At the MACE-MPA-0+D3(BJ) (machine-learned potential) level, ordered Sb2Se0.5Te2.5 in P2/m shows a bulk modulus B of 36 GPa.
According to DFT (PBEsol), ordered In0.5Ga0.5S in Pmn21 has a bulk modulus B of 35 GPa.
According to DFT (PBEsol), Hf2Ta3C5 in Immm has a bulk modulus B of 306 GPa.
According to PET-OMat-S (machine-learned potential), HfTiN in Cmmm has a bulk modulus B of 193 GPa.
At the PET-OMat-S (machine-learned potential) level, CoNi3B2 in Fmm2 shows a bulk modulus B of 256 GPa.
According to PET-MAD-S 1.6+D3(BJ) (machine-learned potential), BiSbN2F2 in C2/c has a bulk modulus B of 74 GPa.
At the MACE-MPA-0 (machine-learned potential) level, Sc3AlN4 in Pm-3m shows a bulk modulus B of 216 GPa.
According to bond-order (force field), Cd4Te3Se in P-43m has a bulk modulus B of 40 GPa.